* oxygen interstitial (O_i) in the vicinity of the monolayer MoS2/a-Al2O3 interface, 5.5 Å into the amorphous Al2O3 from interface 1, bonded to 2 Al + 1 O at charge +1, bonded to 3 Al at charge -2, Fermi level at the VBM of monolayer MoS2, against O2 molecules: HSE06+D3(BJ) (remark: one site in one model; its depth differs with its charge; not checked against measurements) defect formation energy E_f for q = -1 1.59 eV
* Ge vacancy near the HfO2/Ge(001) interface, depth 7.5 Å into Ge measured from interface 1, the upper Ge(001) face facing HfO2, site bonded to 4 Ge, Fermi energy at the Ge VBM, μ_Ge referenced to Ge: HISS (remark: one site in one model; not checked against measurements) defect formation energy E_f for q = -3 5.41 eV
* CH2C(N)NC on the mixed aluminum/ruthenium-terminated RuAl (110) surface: RPBE//rev-vdW-DF2 (remark: the same calculation in rev-vdW-DF2 missed its lab check) formation energy referenced to gas-phase CH4, NH3 and H2 5.79 eV
* CCHCHCHC adsorbed on Ir(111) precovered with 5.8 O per nm², 1.03 nm² cell: RPBE//rev-vdW-DF2 (remark: the same calculation in rev-vdW-DF2 missed its lab check on clean surfaces; the layer rearranges into a higher form than its reference, and a lower one may exist) formation energy ΔEf with respect to gaseous CH4 and H2 7.08 eV, shift in adsorption energy vs. the clean surface (positive if weaker) 1.04 eV
* hydrogen interstitial (H_i) in the vicinity of the monolayer WSe2/a-Al2O3 interface, 0.4 Å into the monolayer WSe2 from interface 2, bonded to 1 O at charge +1, bonded to 2 Al at charge -1, Fermi level at the VBM of monolayer WSe2, against H2 molecules: HISS (remark: one site in one model; its depth differs with its charge; not checked against measurements) defect formation energy E_f for q = +1 -0.70 eV, defect formation energy E_f for q = -1 2.18 eV
* interstitially incorporated O close to where the SiO2 film meets the 4H-SiC(11-20) substrate, 3.5 Å into the amorphous SiO2 from interface 1, bonded to 1 O + 1 Si at charge +1, bonded to 2 Si at charge -2, Fermi level at the VBM of 4H-SiC, against O2 molecules: HISS (remark: one site in one model; the defect moves or rebonds away from this site; not checked against measurements) defect formation energy E_f for q = -1 3.38 eV
* Al(N(CH3)2)Cl adsorbed on Al/Cu-terminated η2-CuAl(001) (axes b < c < a): r2SCAN+rVV10//rev-vdW-DF2 (remark: the same calculation in rev-vdW-DF2 missed its lab check) ΔEf (vs. Al(s), CH4(g), NH3(g), HCl(g), H2(g)) -1.23 eV
* SiH2CH3 on PtSi(011) (axes b < a < c), Si termination, precovered with 15.8 Si per nm², 1.58 nm² surface supercell: RPBE//rev-vdW-DF2 (remark: the same calculation in rev-vdW-DF2 missed its lab check on clean surfaces; the surface itself rearranges; the layer rearranges into a lower form than its reference; the search may have missed a lower arrangement of the layer) formation energy referenced to gas-phase CH4, SiH4 and H2 -0.10 eV, shift in adsorption energy vs. the clean surface (positive if weaker) 0.13 eV
* atomic N adsorbed on Sc/Si-terminated ScSi(010) (axes c < a < b): r2SCAN+rVV10//rev-vdW-DF2 (remark: the same calculation in rev-vdW-DF2 missed its lab check; a site beneath the surface is lower) formation energy ΔEf with respect to gaseous NH3 and H2 0.03 eV
* TaF* on Si-terminated TaSi2(10-12) precovered with 15.7 Si*/nm², 1.53 nm² surface supercell: RPBE//rev-vdW-DF2 (remark: the same calculation in rev-vdW-DF2 missed its lab check on clean surfaces; the layer has a lower arrangement that the search missed; the layer is metastable) formation energy relative to Ta(s), HF(g) and H2(g) -2.00 eV
* Si atom adsorbed on Mo(110) at a Si precoverage of 11.4 nm⁻², 1.75 nm² surface supercell: rev-vdW-DF2 (remark: this method missed its lab check on clean surfaces) formation energy ΔEf with respect to gaseous SiH4 and H2 -0.82 eV
* CoCl adsorbate on the CoAl(110) slab with mixed Al–Co termination and a pre-existing Al adlayer of 14.3 atoms/nm², 0.91 nm² surface supercell: RPBE//rev-vdW-DF2 (remark: the same calculation in rev-vdW-DF2 missed its lab check on clean surfaces; the surface itself rearranges; an adsorbed state may be short-lived) formation energy relative to Co(s), HCl(g) and H2(g) -1.00 eV
* H_i in the interface region of HfO2 on Ga-terminated GaAs(001), 0.1 Å into the GaAs from interface 2, the lower cation-terminated (001) face of GaAs against HfO2, bonded to 1 O at charge +1, bonded to 1 Ga + 1 Hf at charge -1, Fermi level at the VBM of GaAs, against H2 molecules: HSE06 (remark: one site in one model; the H stays a proton, with its electrons on the stack's own atoms; not checked against measurements) defect formation energy E_f for q = 0 0.92 eV
* H interstitial near the Ge(001) interface with SiO2, position 1.0 Å into a-SiO2 from interface 2, 1 O nearest neighbours at charge +1, 1 Ge nearest neighbours at charge -1, EF at the top of the Ge valence band, chemical potential set by H2 molecules: HSE06 (remark: one site in one model; its rebonding leaves an atom further out short of a bond; its depth differs with its charge; not checked against measurements) defect formation energy E_f for q = -1 1.42 eV
* Ni(CH2CHCH2)Cp adsorbed on Al/Ni-terminated NiAl(110) precovered with 10.7 H per nm², 0.94 nm² surface supercell: rev-vdW-DF2 (remark: this method missed its lab check on clean surfaces) formation energy relative to gaseous Ni(CH2CHCH2)Cp -0.56 eV, shift in adsorption energy vs. the clean surface (positive if weaker) 0.05 eV
* Ir(CO) on IrSi(011) (axes b < a < c), Si termination, precovered with 15.3 Si per nm², 1.57 nm² surface supercell: r2SCAN+rVV10//rev-vdW-DF2 (remark: the same calculation in rev-vdW-DF2 missed its lab check on clean surfaces; the surface itself rearranges; the layer rearranges into a lower form than its reference; an adsorbed state may be short-lived; the layer is metastable) ΔEf [Ir(s), CH4(g), H2O(g), H2(g) reference] 0.38 eV, shift in adsorption energy vs. the clean surface (positive if weaker) -1.28 eV